{"formula": "orthorhombic ScRhAl (010)", "sg": "Pnma", "xc": "r²SCAN", "work function [eV]": 4.03}
{"formula": "orthorhombic La2IrCu3 (120)", "sg": "Pmmn", "xc": "r²SCAN", "work function [eV]": 3.00}
{"formula": "monoclinic TlAs (100)", "sg": "C2/m", "xc": "RPBE", "work function [eV]": 3.06}
{"formula": "tetragonal TiTa2B2 (111)", "sg": "P4/mbm", "xc": "r²SCAN", "work function [eV]": 4.47}
{"formula": "orthorhombic Hf2ZrAs (100)", "sg": "Cmcm", "xc": "r²SCAN", "work function [eV]": 3.41}
{"formula": "rhombohedral MgAg6Zn6 (52-70)", "sg": "R-3", "xc": "r²SCAN", "work function [eV]": 4.42}
{"formula": "CaMg11Al", "sg": "C2/m", "case": "(111) surface", "xc": "r²SCAN", "work function [eV]": 3.53}
{"formula": "L11 NiCu (10-14)", "xc": "r2SCAN+rVV10", "work function [eV]": 4.79}
{"formula": "hexagonal AlZr3N2 (10-12)", "sg": "P63/mmc", "xc": "r2SCAN+rVV10", "work function [eV]": 3.50}
{"formula": "hexagonal ordered Hf0.25Zr0.75 (30-31)", "sg": "P63/mmc", "xc": "r²SCAN", "work function [eV]": 3.76}
{"formula": "orthorhombic VFeAs2 (102)", "sg": "Pbcn", "xc": "r²SCAN", "work function [eV]": 4.38}
{"formula": "orthorhombic Th5GeS4 (105)", "sg": "Immm", "xc": "r²SCAN", "work function [eV]": 2.62}